Calculated properties

Zr2Zn3Al2Sn in F222 / DFT-PBEsol (remark: doubtful) / energy of mixing from Zr2Zn3Al3 and Zr2Zn3Sn3 in the Pmmm structure -23.93 meV/atom